DFT results

Compound & Space group & Functional & Electron occupation of the 5p subshell per indium atom & Centroid of the occupied In 5p PDOS (E$_{F}$ = 0) [eV] & Electron occupation of the 3p subshell per aluminum atom & Centroid of the occupied Al 3p PDOS (E$_{F}$ = 0) [eV] \\
\hline
AlIn$_{4}$Ag$_{3}$Ba$_{2}$ & #115 & DFT-r2SCAN & 2.5 & -2.18 & 2.3 & -2.79 \\